With LAK on r2SCAN geometries, we obtain for an In atom (neighbours O at 2.10, 2.13, 2.15, 2.23, 2.26 and 2.40 Å; nearest metal Zn at 3.07 Å; 4.02 Å from the defect) at an O vacancy holding one H (charge 0; as H on metal; the missing O was bonded to 1 In, 1 Ga and 1 Zn; nearest metals Ga at 1.6 Å, In at 1.8 Å, Ga at 2.6 Å, Ga at 3.5 Å and Ga at 3.6 Å) in amorphous InGaZnO₄ (a-InGaZnO₄) (remark: a learned potential made the glass; the structure isn't a minimum in HSE06; this form is never the stable one in HSE06) a net s spin on the atom (in its PAW sphere) of 0.002 electrons, a net p spin on the atom (in its PAW sphere) of 0.002 electrons and a net d spin on the atom (in its PAW sphere) of 0.001 electrons.